First-principles data

revTPSS gives MgSnO2 (space group Pmn21) (at the lattice parameters of CdSnO2) (remark: doubtful) an electron effective mass of 0.58 electron masses.

mBJ gives Ca2TiSnO6 (space group Fm-3m) (remark: doubtful) an electron effective mass of 3.04 electron masses.

r2SCAN+D3(BJ) gives AsN2F5 (space group Immm) an electron effective mass of 1.37 electron masses.

DFT (PBEsol) predicts that ZnCd3SeTe3 (space group Amm2) has an electron effective mass of 0.06 electron masses.

DFT (PBEsol) predicts that Mg2Cu4SiGeS6Se2 (space group Cm) (external pressure of 10 GPa) has an electron effective mass of 0.29 electron masses.

r2SCAN+SOC predicts that alpha-UCdO4 (biaxially strained by +4.5% in the (0001) plane) (remark: doubtful) has an electron effective mass of 5.93 electron masses.

r2SCAN+D3(BJ) predicts that Sr2Se3 (space group P-1) has an electron effective mass of 0.32 electron masses.

DFT (PBEsol) predicts that Mg4S2SeTe (space group I-42m) has an electron effective mass of 0.24 electron masses.